DFT results

With EAM (force field), we obtain for TiWAl6 in Cmmm, No. 65 (remark: doubtful: it relaxed to a cell whose proportions differ from the given one's by over 8%) a bulk modulus K of 92 GPa.
Measurements on unstrained LiI (Fm-3m) find a static permittivity of 16.85. Calculations on wurtzite lithium iodide ((0001) plane strained biaxially by -1.5%) with DFT (PBEsol) yield a static εr of 4.9.
With PBE+D3(BJ), we obtain for Mo3SnS8 in Pmm2 (-1.2% biaxial strain in the (010) plane) a longest Mo bond length in the first coordination shell of 2.440 angstrom and a perpendicular strain ε⊥ along the (010) normal of 0.601 %.
Calculations on a 2D form of indium monosulfide (using the InSe cell parameters) with HSE06 hybrid DFT yield a computed direct band gap of 2.264 eV.
Calculations on TiNbCo6 in P4/mmm (-1% uniaxial strain along [001]) with DFT (PBE) yield a N(E) within ~0.2 eV of EF of 1.092 states/eV per atom.
Calculations on TlBPAs in R3m, No. 160 ((11-20) plane strained biaxially by -2%) with PET-OMAD-S (machine-learned potential) yield a strain energy Es of 7.264 meV atom⁻¹ and a mean in-plane stress (negative in compression) of -2.934 GPa.
With GFN1-xTB (tight binding), we obtain for AlB5N6 in Cm (-1.2% biaxial strain in the (100) plane) an atomic volume of 6.6 Å3/atom.
With HSE06@PBE, we obtain for MgCdTe2 in P3m1, No. 156 ([1-100]–[0001] shear strain: +3%) a computed direct band gap of 1.930 eV.